Calculated properties

Task: estimate the HSE06+D3 result for PbBi2Te2Se2 (R-3m) (species: O2).
Answer: negative of the reaction energy for O2 uptake 3.39 eV per molecule and gravimetric O2 uptake in the first step 3.1 %